First-principles data

Within r2SCAN meta-GGA, Gd2NiPt [Amm2, orthorhombic] is found to have a bulk modulus of 92 GPa.